Computed values

* bare Ru(0001) slab, reaction [C4H11O3P]* + Ru(dmbd)(CO)3 → [C4H11O3P]Ru(dmbd)(CO)2* + CO (Ru(dmbd)(CO)3 = tricarbonyl(2,3-dimethylbutadiene)ruthenium) at a full inhibitor layer of butylphosphonic acid (bound by BuPO3H2 → PC4H10O3* + ½ H2; 5.7 per nm²), less one molecule per cell,, A = 1.57 nm² per cell: r2SCAN+rVV10 (remark: a spectator ligand has slipped on or left its metal; the reference layer relaxed to a lower form) QTAIM charge of the reacting O atom at the transition state -1.46 e, QTAIM charge of the reacting Ru atom at the transition state 0.90 e, QTAIM charge of the reacting C atom at the transition state 1.12 e
* initially clean bixbyite Y2O3(111) after adsorption of 6.2 HCl/nm², removal of one surface atom as H2O(g), surface area of 1.94 nm² per cell: HSE06//r2SCAN+rVV10 (remark: not checked against measurements; a rebuilt layer, which a real surface needn't reach; an upper bound) lowest removal energy found among the sites, with any ligands supplied by the surface 0.57 eV
* AlF on Mo(110): detailed balance with unit sticking on optB88-vdW//rev-vdW-DF2 (remark: the same calculation in rev-vdW-DF2 missed its lab check on binding energies) log10 of the desorption rate constant in s⁻¹ at 200 °C -10.3, log10 of the desorption rate constant in s⁻¹ at 300 °C -5.8, log10 of the desorption rate constant in s⁻¹ at 400 °C -2.7
* amorphous HfO2, reaction Hf-O + H2 → Hf-H + H-O of one molecule with one Hf-O bond, at one 2.35 Å bond picked for a low transition state, with the attacked Hf bonded to 6 O, and the leaving O to 3 Hf at angles of 101° and 139° to the bond: PBE0-D3(BJ) on r2SCAN+rVV10 geometries (remark: a learned potential made the glass) calculated HOMO–LUMO gap at Γ of the initial molecule-free cell 6.44 eV, calculated supercell band gap at Γ with the unreacted molecule nearby 6.50 eV, calculated E_g(Γ) at the transition state 6.23 eV, calculated product-state energy gap of the cell at the Gamma point 6.29 eV
* MoF5 adsorbed on Si-terminated tetragonal MoSi2(112) precovered with 9.7 F per nm², 1.24 nm² cell: optB88-vdW//rev-vdW-DF2 (remark: the same calculation in rev-vdW-DF2 missed its lab check on clean surfaces; the surface itself rearranges; the layer rearranges into a higher form than its reference, and a lower one may exist; an adsorbed state may be short-lived; it may split as it lands; may include a further rebuilding of the surface) ΔE_ads (negative for stable adsorption) -0.89 eV, change in adsorption energy relative to the clean surface (positive = weaker binding) 1.99 eV
* α-cristobalite SiO2(101) surface with 4.9 single silanols/nm², etch step (*O)3SiH + HF(g) → (*O)2SiHF + *OH (HF breaking the Si-O back bond), simulation cell of 1.63 nm²: r2SCAN+rVV10 ΔZPE‡ (relative to the adsorbed state) -0.06 eV, ΔE_ZPE of the transition state vs. separated reactants 0.01 eV, zero-point energy term in the adsorption energy of the pre-reaction complex 0.08 eV, ZPE correction to the reaction energy (separated reactants → product) 0.10 eV
* SiF2 adsorbed on bare TiSi2(001), Strukturbericht type C54, not dissociated, surface concentration 0.64E14 cm-2: r2SCAN+rVV10 (remark: the thin slab distorts; the surface is metastable, as it has a lower form; a bond of the surface opens) adsorbate net charge from Bader analysis -0.86 e, adsorption-induced work function change 0.34 eV
* polar o-HfO2 with 6.25% of the cations replaced by Si, no applied stress, one quasirandom Hf30Si2O64 supercell, single-domain homogeneous reversal by way of the T phase (P4_2/nmc): LDA (remark: not checked against measurements; the tetragonal structure is distorted) ΔE_sw (switching barrier) 39.9 meV per formula unit, energy difference between the reversed and initial states at fixed dopant positions 11.3 meV per formula unit, P_s = ΔP/2 along the c axis 47.1 μC/cm²